formula & symmetry & theory & remark & formation enthalpy [eV per atom] & expt. \\
\hline
Sn2HfGeAs4 & Cm & WC & doubtful: it includes the strain energy of another functional's geometry & 0.04 & - \\
Au$_{4}$AgSn$_{3}$ & Pmm2 & rSCAN & doubtful: it includes the strain energy of another functional's geometry & -0.08 & - \\
Cu2In3 & P-3m1 & r²SCAN+SOC & - & 0.01 & - \\
In2Al5As4Sb3 & R3m & optB86b-vdW & doubtful: it includes the strain energy of another functional's geometry & -0.24 & - \\
AlLaCu & P4/nmm & r²SCAN+SOC & - & -0.36 & - \\
silicon(IV) oxide & P1 & LDA & doubtful: it includes the strain energy of another functional's geometry & -2.99 & SiO2 (crII): formation enthalpy = -910.7 kJ/mol, or -3.1463 eV/atom (298.15 K) \\
Pb$_{4}$SnS$_{3}$Se$_{2}$ & Imm2 & GGA-PBEsol & - & -0.52 & - \\
CaSn$_{2}$Te$_{3}$ & P$\bar{3}$m1 & PET-OMat-S (machine-learned potential) & - & -0.72 & - \\